Simulation summary

formula & symmetry & system & functional & remark & N$_{p}$↑ − N$_{p}$↓ in the atom's PAW sphere [electrons] \\
\hline
polar orthorhombic hafnium dioxide & Pca2$_{1}$, No. 29 & substitutional silicon impurity at the hafnium site next to the oxygen vacancy, charge -1, spin 1/2, on the O site with 3 Hf at a mean 2.10 Å, about C1 symmetry, nucleus: O with 3 Hf at 2.05 to 2.11 Å, 3.01 Å from the atom with the most spin & HSE06 & the electron may be partly the host's own & 0.006 \\
β-gallia & C2/m, No. 12 & substitutional bismuth impurity at the gallium site, charge +1, spin 1/2, on the Ga site with 6 O at a mean 2.00 Å, about Cs symmetry, nucleus: O with 2 Ga at 1.84 Å and 1 Bi at 2.14 Å, 2.14 Å from the atom with the most spin & HSE06 & - & 0.096 \\
wurtzite AlN & P63mc & Be on Al's site next to Sc on Al's site, charge +1, spin 1, about C1 symmetry, nucleus: Be with 3 N at 1.67 to 1.71 Å, part of the defect, 2.57 Å from the atom with the most spin & HSE06 & - & -0.003 \\
hafnon (hafnium orthosilicate) & - & silicon-on-hafnium antisite defect next to a hydrogen interstitial defect, charge +2, spin 1/2, about C1 symmetry, nucleus: O with 1 Si at 1.61 Å and 2 Hf at 2.11 to 2.26 Å, 2.61 Å from the atom with the most spin & HSE06 & - & 0.038 \\
hafnium zirconate & Pc, No. 7 & substitutional gallium impurity at the hafnium site next to a substitutional gallium impurity at the hafnium site, polar orthorhombic phase, Hf and Zr in alternate (001) planes, charge -1, spin 1/2, about C1 symmetry, nucleus: O with 1 Ga at 1.90 Å and 1 Zr at 2.19 Å, with the most spin & HSE06 & this charge is never the stable one & 0.591 \\
sapphire (aluminium oxide) & - & iridium interstitial defect, charge -2, spin 1/2, about C1 symmetry, nucleus: O with 4 Al at 1.88 to 2.02 Å, 2.51 Å from the atom with the most spin & HSE06 & a lower, rearranged state exists & 0.066 \\
wurtzite zinc(II) oxide & - & substitutional iridium impurity at the zinc site, charge 0, spin 3/2, about C3v symmetry, nucleus: O with 3 Zn at 1.96 to 1.97 Å and 1 Ir at 2.13 Å, 2.13 Å from the atom with the most spin & HSE06 & - & 0.087 \\
rutile stannic oxide & - & substitutional silver impurity at the tin site, charge 0, spin 1/2, about C2h symmetry, nucleus: O with 1 Ag at 2.02 Å and 2 Sn at 2.08 Å, 2.02 Å from the atom with the most spin, mean of 2 alike & HSE06 & - & 0.028 \\
beta-Si3N4 & P63/m & Hg on Si's site, charge -1, spin 1/2, about Cs symmetry, nucleus: N with 2 Si at 1.68 to 1.69 Å and 1 Hg at 2.16 Å, with the most spin & HSE06 & - & 0.333 \\
wurtzite gallium(III) nitride & P6$_{3}$mc, No. 186 & substitutional indium impurity at the gallium site next to a substitutional lithium impurity at the gallium site, charge -1, spin 1/2, about Cs symmetry, nucleus: N with 3 Ga at 1.94 Å and 1 Li at 2.36 Å, with the most spin & HSE06 & - & 0.511 \\
cubic Y2O3 & Ia-3 & Zn on Y's site, charge -2, spin 1/2, on the Y site with 6 O at a mean 2.28 Å, about C1 symmetry, nucleus: O with 4 Y at 2.22 to 2.29 Å, 3.67 Å from the atom with the most spin & HSE06 & this charge is never the stable one & 0.016 \\
alpha-quartz silicon dioxide & P3$_{2}$21, No. 154 & substitutional cadmium impurity at the silicon site, charge -1, spin 1/2, about C1 symmetry, nucleus: O with 2 Si at 1.60 to 1.62 Å, 2.55 Å from the atom with the most spin & HSE06 & - & 0.049 \\
indium gallium zinc oxide & P2/m, No. 10 & substitutional cobalt impurity at the gallium site, Ga and Zn ordered in rows, charge -1, spin 3/2, about Cs symmetry, nucleus: O with 1 Co at 2.02 Å and 3 In at 2.16 to 2.19 Å, 2.02 Å from the atom with the most spin & HSE06 & - & 0.031 \\
monoclinic ZrO2 & P21/c & Co on Zr's site, charge +1, spin 2, about C1 symmetry, nucleus: O with 1 Co at 1.94 Å and 3 Zr at 2.23 to 2.35 Å, 1.94 Å from the atom with the most spin & HSE06 & a lower, rearranged state exists; the ground state is unsure & 0.010 \\
rutile (titania) & - & substitutional iridium impurity at the titanium site, charge +3, spin 1, about D2h symmetry, nucleus: O with 1 Ir at 1.88 Å and 2 Ti at 2.09 Å, 1.88 Å from the atom with the most spin, mean of 4 alike & HSE06 & the ground state is unsure & 0.229 \\
hexagonal boron nitride & - & substitutional aluminum impurity at the boron site next to a substitutional beryllium impurity at the boron site, at the measured lattice, charge 0, spin 1/2, about C1 symmetry, nucleus: Be with 3 N at 1.54 to 1.59 Å, part of the defect, 1.59 Å from the atom with the most spin & HSE06 & - & 0.002 \\
tetragonal strontium titanium oxide & I4/mcm, No. 140 & substitutional rhenium impurity at the titanium site, charge +2, spin 1/2, about C1 symmetry, nucleus: O with 1 Re at 1.91 Å, 1 Ti at 2.09 Å and 2 Sr at 2.73 Å, 1.91 Å from the atom with the most spin, mean of 2 alike & HSE06 & some of the distortion may be the host's own & 0.054 \\
bixbyite indium sesquioxide & Ia$\bar{3}$, No. 206 & substitutional bromine impurity at the oxygen site, charge +2, spin 1/2, about C1 symmetry, nucleus: O with 4 In at 2.27 to 2.54 Å and 1 Br at 2.36 Å, with the most spin & HSE06 & - & 0.541 \\
rutile germanium oxide & - & substitutional iron impurity at the germanium site, charge +1, spin 3/2, about D2h symmetry, nucleus: O with 1 Fe at 1.88 Å and 2 Ge at 1.91 Å, 1.88 Å from the atom with the most spin, mean of 2 alike & HSE06 & - & -0.021 \\
A-lanthanum(III) oxide & - & substitutional tin impurity at the lanthanum site, charge -2, spin 1/2, about C1 symmetry, nucleus: O with 5 La at 2.40 to 2.83 Å, 3.41 Å from the atom with the most spin & HSE06 & this charge is never the stable one & 0.011 \\